Computed values

Task: estimate the r²SCAN+rVV10 result for a neutral tungsten vacancy defect (site 1 of 2) in TaNbW2Se8 in P3m1 (36-atom cell, from the pure elements).
Answer: formation energy E_f 5.0 eV

Task: estimate the DFT-r2SCAN result for a substitutional zinc impurity at the gallium site in lacunar spinel Mo4GaSe8 (1 in 4).
Answer: ΔE_sub 0.2 eV

Task: estimate the DFT-r2SCAN result for Au substituting for Ag in AgCuCdGeSe4 in I-4 (1 in 4).
Answer: ΔE_sub 0.6 eV

Q: What does vdW-DF3-opt2 give for a neutral Ga vacancy (next to 2 Cu and 3 Ga) in SrCuGa6 in P4/mmm (32-atom cell)?
A: The DOS within ~0.4 eV of E_F is 0.297 states/eV per atom.

Q: What does r²SCAN+rVV10 give for Sc3PtGa2Al3 in P-62m?
A: The DOS within ~0.4 eV of E_F is 0.252 states/eV per atom.

Task: estimate the MGGAC result for Zr3MnAl3Si2 in P-62m.
Answer: DOS within ~0.4 eV of E_F 0.436 states/eV per atom

Q: What does DFT-r2SCAN give for a substitutional silicon impurity at the gallium site in In3GaNAs3 in P1 (1 in 4)?
A: The ΔE_sub is 0.4 eV.

Task: estimate the DFT (LDA) result for neutral sulfur on the lead site in Pb2Sn2S3Te in P-1 (32-atom cell, from the pure elements) (remark: doubtful: it includes the strain energy of another functional's geometry).
Answer: formation energy E_f 1.6 eV

Q: What does TM give for neutral molybdenum on the tungsten site in NbW2MoS8 in Imm2 (24-atom cell, from the pure elements) (remark: doubtful: it includes the strain energy of another functional's geometry)?
A: The formation energy E_f is -0.2 eV.

Q: What does MS-B86bl give for a neutral O interstitial in Zn6S5Se in C222 (24-atom cell, from the pure elements) (remark: doubtful: it includes the strain energy of another functional's geometry)?
A: The formation energy E_f is 0.5 eV.

Task: estimate the MACE-MPA-0 (machine-learned potential) result for MgBeZn2Te4(11-20) surface in P3m1 (10.6 Å film).
Answer: surface energy per unit area 0.2 J/m2

Q: What does DFT-PBEsol give for neutral cobalt on the manganese site in MnCo7 in Fm-3m (32-atom cell, Co-rich)?
A: The formation energy E_f is 0.3 eV.

Task: estimate the DFT (LDA) result for MnAu3 in I4/mmm.
Answer: DOS within ~0.2 eV of E_F 0.417 states/eV per atom, mean Fermi velocity ⟨v_F⟩ 6.678 10⁵ m/s, spin polarization around the Fermi energy -30.33 % and maximum local spin moment 4.052 μB

Task: estimate the HISS result for MgMn2SnO6 in R3 (remark: doubtful).
Answer: calculated maximum gap around the Fermi energy 1.784 eV

Task: estimate the DFT-r2SCAN result for neutral cesium on the rubidium site (site 2 of 2) in CsRb4F5 in C2/m (30-atom cell, from the pure elements).
Answer: formation energy E_f 0.1 eV

Q: What does DFT (LDA) give for a substitutional phosphorus impurity at the tellurium site in LaYBiTe in R3m (1 in 7)?
A: The ΔE_sub is -0.2 eV.

Task: estimate the DFT-HSE06 result for CaNi3Sb2(100) surface in C2/m (14.2 Å film).
Answer: DOS within ~0.2 eV of E_F 0.450 states/eV per atom

Q: What does DFT-r2SCAN give for a neutral ytterbium vacancy defect in C15 YbRh2 (24-atom cell, Yb-rich) (remark: doubtful: it includes the strain energy of another functional's geometry)?
A: The formation energy E_f is 4.3 eV.

Q: What does r²SCAN+D3(BJ) give for CBiO3 in R-3m?
A: The calculated lowest direct band-gap energy E_dir is 2.187 eV.

Q: What does r²SCAN+SOC give for Pb2CdSeTe2(010) surface in Imm2 (6.2 Å film) (remark: doubtful: it includes the strain energy of another functional's geometry)?
A: The surface energy per unit area is 0.1 J/m2.

Q: What does r²SCAN-L give for TiAl2 in I41/amd?
A: The DOS within ~0.4 eV of E_F is 0.448 states/eV per atom.

Q: What does DFT-r2SCAN give for a substitutional bismuth impurity at the copper site in Cu3Au-type PtCu3 (1 in 24)?
A: The DOS within ~0.4 eV of E_F is 0.305 states/eV per atom.

Task: estimate the HSE12 result for In4P3As in R3m.
Answer: calculated energy gap 1.3 eV

Task: estimate the GW (G₀W₀@r²SCAN) result for antifluorite Mg2C.
Answer: calculated lowest direct band-gap energy E_dir 2.438 eV

Q: What does DFT-PBEsol give for the (010) surface of Hf3Ti2TaN6 in C2/m (4.7 Å film)?
A: The electron work function is 3.5 eV.

Q: What does DFT-HSE06 give for In2Se(10-10) surface in P-3m1 (10.5 Å film)?
A: The DOS within ~0.2 eV of E_F is 0.151 states/eV per atom.

Q: What does DFT-r2SCAN give for a neutral oxygen vacancy defect (site 2 of 3) in a sheet of As2O3 (20-atom cell)?
A: The valence band maximum below the vacuum level is 5.5 eV.

Q: What does DFT-PBEsol give for a substitutional palladium impurity at the cobalt site in LaCoAl in Pbcm (1 in 8)?
A: The DOS within ~0.4 eV of E_F is 0.772 states/eV per atom.

Q: What does HSE03 give for Mg3La3AuIn2(10-10) surface in P-62m (19.9 Å film) (remark: doubtful: it includes the strain energy of another functional's geometry)?
A: The surface energy per unit area is 1.0 J/m2.

Task: estimate the optPBE-vdW result for WC-type RuB(11-20) surface (7.1 Å film).
Answer: electron work function 4.6 eV

Q: What does DFT-r2SCAN give for the (100) surface of Co2Pt2Ni7 in C2/m (11.4 Å film)?
A: The avg. NN distance r_NN is 2.433 Å, the distance between the top and bottom atomic planes of the slab is 11.07 Å and the shortest interatomic distance d_min is 2.356 Å.

Q: What does AM05 give for a substitutional rhodium impurity at the cobalt site in TaCoCuAl in F-43m (1 in 8)?
A: The calculated energy gap between occupied and unoccupied states is 0.000 eV.